Computed values

We ran PBEsol on TaVMoP3 (tantalum vanadium molybdenum phosphide) in P3m1, trigonal and found that its basal-plane ρλ is 15.30 10⁻¹⁶ Ω m², its ρ × λ parallel to the c axis is 22.97 10⁻¹⁶ Ω m², its ν_H is 0.237, its longitudinal sound speed in the polycrystalline material is 6.917 km s⁻¹, its aggregate shear-wave velocity V_S is 4.061 km s⁻¹ and its Debye temperature derived from elastic moduli is 553.6 K.
When columbium carbide in P-6m2, hexagonal (on the lattice of NbN) is calculated with PBEsol, the basal-plane ρλ is 6.505 10⁻¹⁶ Ω m² and the ρ × λ parallel to the c axis is 7.109 10⁻¹⁶ Ω m².
We ran PBE on cubic zirconium(III) nitride (-0.75% biaxial strain in the (001) plane) and found that its basal-plane ρλ is 6.642 10⁻¹⁶ Ω m², its ρ × λ parallel to the c axis is 6.730 10⁻¹⁶ Ω m², its total energy per atom referenced to zero strain is 2.780 meV atom⁻¹ and its avg. in-plane stress (+ = tension) is -4.656 GPa.
When dibarium nitride in R-3m, rhombohedral is calculated with r²SCAN, the basal-plane ρλ is 24.36 10⁻¹⁶ Ω m² and the ρ × λ parallel to the c axis is 103.9 10⁻¹⁶ Ω m².
When cubic lutetium dihydride (+2.25% biaxial strain in the (001) plane) is calculated with PBEsol, the basal-plane ρλ is 13.66 10⁻¹⁶ Ω m², the ρ × λ parallel to the c axis is 14.57 10⁻¹⁶ Ω m², the total energy per atom referenced to zero strain is 5.180 meV atom⁻¹ and the avg. in-plane stress (+ = tension) is 3.477 GPa.
When the Pt-Cu-Al compound PtCuAl3 in P3m1, trigonal is calculated with PBEsol, the basal-plane ρλ is 14.88 10⁻¹⁶ Ω m², the ρ × λ parallel to the c axis is 19.56 10⁻¹⁶ Ω m², the ν_H is 0.266, the longitudinal sound speed in the polycrystalline material is 5.654 km s⁻¹, the aggregate shear-wave velocity V_S is 3.191 km s⁻¹ and the Debye temperature derived from elastic moduli is 425.4 K.
When fcc aluminium (+0.8% biaxial strain in the (111) plane) is calculated with AM05, the basal-plane ρλ is 4.994 10⁻¹⁶ Ω m², the ρ × λ parallel to the c axis is 5.053 10⁻¹⁶ Ω m², the total energy per atom referenced to zero strain is 0.909 meV atom⁻¹ and the avg. in-plane stress (+ = tension) is 1.235 GPa.
We ran revPBE+D3(BJ) on hexagonal close-packed elemental lithium (+3% uniaxial strain along [0001], other dimensions held) and found that its basal-plane ρλ is 8.403 10⁻¹⁶ Ω m² and its ρ × λ parallel to the c axis is 9.996 10⁻¹⁶ Ω m².
When hcp scandium (-4.5% uniaxial strain along [0001], other dimensions held) is calculated with PBEsol, the basal-plane ρλ is 13.32 10⁻¹⁶ Ω m², the ρ × λ parallel to the c axis is 4.786 10⁻¹⁶ Ω m², the total energy per atom referenced to zero strain is 16.74 meV atom⁻¹ and the tension-positive uniaxial stress is -5.311 GPa.
When the Ta-Ru-Rh-Ti compound TaRuRhTi in P4mm, tetragonal is calculated with r²SCAN, the basal-plane ρλ is 9.314 10⁻¹⁶ Ω m² and the ρ × λ parallel to the c axis is 7.327 10⁻¹⁶ Ω m².
When CHfNZr in P4/mmm, tetragonal (on the lattice of TiHfCN) is calculated with r²SCAN, the basal-plane ρλ is 10.96 10⁻¹⁶ Ω m² and the ρ × λ parallel to the c axis is 9.993 10⁻¹⁶ Ω m².
When 1T-LiTiSe2 in P-3m1 is calculated with PBEsol, the basal-plane ρλ is 11.66 10⁻¹⁶ Ω m² and the ρ × λ parallel to the c axis is 40.06 10⁻¹⁶ Ω m².
We ran PBEsol on tetragonal LaC2 in I4/mmm (-1% biaxial strain in the (001) plane) and found that its basal-plane ρλ is 13.64 10⁻¹⁶ Ω m², its ρ × λ parallel to the c axis is 9.722 10⁻¹⁶ Ω m², its total energy per atom referenced to zero strain is 2.498 meV atom⁻¹ and its avg. in-plane stress (+ = tension) is -2.478 GPa.
We ran PBEsol on TaZrC2 (tantalum zirconium carbide) in P-4m2, tetragonal and found that its basal-plane ρλ is 13.50 10⁻¹⁶ Ω m² and its ρ × λ parallel to the c axis is 14.69 10⁻¹⁶ Ω m².
When molybdenum monophosphide in P-6m2, hexagonal (at 2 GPa) is calculated with r²SCAN, the basal-plane ρλ is 13.01 10⁻¹⁶ Ω m² and the ρ × λ parallel to the c axis is 9.152 10⁻¹⁶ Ω m².
We ran r²SCAN on γ-titanium monoaluminide (at 6 GPa) and found that its basal-plane ρλ is 8.217 10⁻¹⁶ Ω m² and its ρ × λ parallel to the c axis is 10.39 10⁻¹⁶ Ω m².